First-principles data

gas-phase reaction MoCl4(NCMe)2 + NH3 → MoCl3(NH2)(NCMe)2 + HCl, NCMe: acetonitrile by PBE0-D3(BJ) (remark: not checked against measurements) => reaction entropy change at 298 K, 1 bar 19 J/(mol K)
a bilayer of SnSSe (Se-Sn-S from the bottom) on PtSe2 in AbC AbC stacking, sites lettered from the bottom, anions in capitals, strained to a common lattice by HSE06 on r2SCAN+rVV10 geometries (remark: not checked against measurements) => calculated band gap 1.14 eV
glassy InGaZnO4, reaction In-O + H2S → In-SH + H-O of one molecule with one In-O bond, at one 2.13 Å bond picked as typical, with the attacked In bonded to 6 O, and the leaving O to 1 Ga and 2 In at angles of 98° and 136° to the bond by r2SCAN+rVV10 (remark: a learned potential made the glass; other bonds change too; the molecule falls apart with no barrier) => zero-point energy correction to the reaction energy (relative to the free gas and the empty glass) 0.19 eV
otherwise H-covered Si(001)-2×1 with rebonded SB steps, reaction Cl* + H* → HCl(g) (recombinative desorption) at two neighbouring rebonded atoms at a step's foot (Si-Cl and Si-H), 4.73 nm² cell by ωB97M-V//r2SCAN+rVV10 (remark: not checked against measurements) => reaction energy to the separated products 3.53 eV
adsorbed Si3H8 reacting with adsorbed Cl to give adsorbed SiH3SiH2SiH2 plus adsorbed HCl on the Si-terminated (111) surface of CoSi2 precovered with 9.0 Cl per nm², 1.12 nm² cell by rev-vdW-DF2 (remark: this method missed its lab check on clean surfaces' barriers; the surface itself rearranges; the layer rearranges into a higher form than its reference, and a lower one may exist; the barrier may be too high, as the path starts above the reactants' lowest state; may include a further rebuilding of the surface; a lower path may have been missed; only an estimate, as no saddle converged) => activation energy E_a (reference: reactants adsorbed separately) 3.24 eV, reverse barrier height, E_b,rev, from products at infinite separation on the surface 2.65 eV
GaP (F-43m) with S on 3.12% of the P sites (7.7×10²⁰ cm⁻³), periodic array of neutral dopants, at the undoped r2SCAN lattice, no spin-orbit coupling by LAK on r2SCAN geometries (remark: the same calculation in HSE06 missed its lab check) => calculated energy gap change of the dopant-free host with an equal number of excess electrons in a homogeneous neutralizing background 0.000 eV
α-cristobalite SiO2(101) with a surface chlorine density of 4.9 nm⁻², etch step (*O)SiCl3 + HCl(g) → *OH + SiCl4(g) (HCl breaking the last Si-O back bond; once the site has reacted with 2 HCl), 1.63 nm² cell by r2SCAN+rVV10 => highest occupied orbital energy of the initial slab on the absolute vacuum scale -8.27 eV, E_LUMO (slab, before reaction, vs. vacuum) -1.70 eV, change in outward dipole moment per cell from the initial surface to the transition state -0.55 e Å
V_Ga near the SiO2/(1-100)-oriented GaN interface, 0.6 Å into the GaN from interface 2, at a site bonded to 3 N + 1 O by HSE06 (remark: one site in one model; a metastable level; a nearby site is lower; a lower state of another sort isn't counted; not converged with the cell's size; this method missed its lab check) => -2/-3 CTL relative to the GaN VBM 2.71 eV, trap level (-2/-3) below E_C of GaN 0.50 eV, (-2/-3) charge transition level above the VBM of amorphous SiO2 3.98 eV, (-2/-3) charge transition level below the CBM of amorphous SiO2 3.49 eV
orthorhombic palladium monosilicide (PdSi) (space group Pnma), MnP-type structure, axes b < a < c, in tension along [010], other stresses relaxed by RPBE (remark: past the first instability in r2SCAN) => tensile stress (true) at 15% extension 11.0 GPa, tensile stress (true) at 17.5% extension 11.9 GPa, tensile stress (true) at 20% extension 12.2 GPa, tensile stress (true) at 21.2% extension 12.1 GPa, tensile stress (true) at 22.5% extension 11.6 GPa
otherwise clean InSb(110) surface, reaction C2H5* → H* + C2H4(g) (β-hydride elimination; the group's β H atom goes to a surface Sb atom that is three or more bonds from its site) at two bonded surface atoms (In-C2H5 and bare Sb), 1.80 nm² cell by HSE06-D3(BJ)//r2SCAN+rVV10 (remark: not checked against measurements) => desorption energy E_des (gaseous product) 0.24 eV
HZO (HfZrO4) (space group Pc), sulfur substituting for oxygen (S_O), polar orthorhombic phase, Hf and Zr in alternate (001) planes, charge +3, spin 1/2, on the O site with 2 Hf and 1 Zr at a mean 2.11 Å, about C1 symmetry by r2SCAN on HSE06 geometries (remark: this charge is never the stable one) => total net spin on hafnium atoms 0.09 electrons, total net spin on oxygen atoms 0.47 electrons, total net spin on sulfur atoms 0.43 electrons, total net spin on zirconium atoms 0.02 electrons
non-crystalline In-Zn oxide of metal composition In:Zn = 5:1, O atom (bonded to 4 In; 3.35 Å from the defect) at an O vacancy (charge +2; the missing O was bonded to 3 In; nearest metals In at 2.5 Å, In at 2.6 Å, In at 2.6 Å, In at 3.4 Å and In at 3.4 Å) by LAK on r2SCAN geometries (remark: such values missed their lab check; a learned potential made the glass) => ¹⁷O quadrupolar coupling constant C_Q -2.67 MHz
zircon (ZrSiO4), lanthanum-hydrogen pair (La_Zr–H_i), charge +1, spin 1/2, about C1 symmetry, nucleus: H with 1 O at 0.99 Å, part of the defect, 5.44 Å from the atom with the most spin by DD-PBE0 on HSE06 geometries (remark: this charge is never the stable one) => isotropic ¹H HFCC a_iso -0.03 MHz, electron–nuclear dipolar coupling A_dip of ¹H (A∥ = A_iso + 2A_dip) 0.46 MHz, Voronoi spin population of the atom 0.000 electrons
zinc-blende gallium phosphide, nitrogen-zinc pair (N_P–Zn_Ga), in its lowest form at each charge by HSE06 (remark: not checked against measurements) => defect relaxation volume in charge state -1 at E_F = E_VBM -22.3 Å3, V_rel (q = -1, E_F = CBM) -19.2 Å3, strain derivative of the defect formation energy, dE_f/dε, for biaxial tension in the (001) plane, q = -1, E_F at the VBM 140 meV/%, minimum ∂E_form/∂ε over orientations, uniaxial tension along [110] with lateral relaxation, charge state -1, Fermi level at E_v 64 meV/%, formation energy change per unit tensile strain under [110] uniaxial stress, highest value over orientations, q = -1, E_F at the valence band maximum 73 meV/%
orthorhombic dimolybdenum carbide (Mo2C) (space group Pbcn), sulfur interstitial migration, at rest S takes a site of C and pushes that atom out, at the highest saddle for diffusion along [001], S next to 5 Mo and 2 C, host Mo displaced off the lattice sites by r²SCAN (remark: rough, from a coarse k-mesh) => relaxation volume 15.2 Å3
O interstitial in an amorphous In-Zn mixed oxide (In:Zn = 1:1 by moles of metal), mean over sites by HSE06 + transition-state theory with r2SCAN prefactors (remark: a learned potential made the glass; not checked against measurements; it may sooner change its charge at most sites; a lower hop is often missed) => log10 of the per-second rate at which the O–O bond moves to another pair of O by its lowest-barrier path, charge state 0, at 100 °C -7.5, log10 of the per-second rate at which the O–O bond moves to another pair of O by its lowest-barrier path, charge state 0, at 250 °C -1.6, log10 of the per-second rate at which the O–O bond moves to another pair of O by its lowest-barrier path, charge state 0, at 400 °C 1.7